DFT results

Within GFN1-xTB (tight binding), ordered Hf₀.₂₅Ti₀.₇₅S₂ in P-4m2, #115 is found to have a lowest ω_opt(Γ) (< 0 if imaginary) of 41.57 cm⁻¹.
Within GFN1-xTB (tight binding), SnSi₂Ge₃ in I-4m2, #119 (+3% (001) biaxial strain) is found to have a lowest ω_opt(Γ) (< 0 if imaginary) of 50.73 cm⁻¹.